DFT results

formula, symmetry, case, method, theoretical band gap Eg [eV], experiment
trigonal As₂Cd₃I₂Mn, P3m1, no spin, GGA-PBEsol, 0.0, -
trigonal GeSc₄Te₇, P3̄m1, "+1.6% biaxial strain in the (0001) plane, other dimensions held", GGA-PBE, 0.5, -
tetragonal MgO₆Sn₅, P4mm, +1.5% biaxial strain in the (001) plane, DFT-LDA, 0.7, -
trigonal GST, -, -1.6% biaxial strain in the (0001) plane, rVV10, 0.3, "unstrained Ge2Sb2Te5 (hexagonal, P-3m1): optical gap = 0.5 eV"